DFT results

Q: What does DFT-PBEsol give for copper aluminum ditelluride (CuAlTe2) [I-42d, #122] (temperature: 300)?
A: The phonon contribution to the thermal conductivity along c at 300 K (Peierls–Boltzmann equation, GGA-PBEsol) is 11.61 W/mK.
Experiment gives it a thermal conductivity of 0.032 W/(cm K) (chalcopyrite).

Task: estimate the DFT-r2SCAN result for olivine-type NaYGeO4.
Answer: calculated Kane energy E_P of the lowest direct interband transition 1.60 eV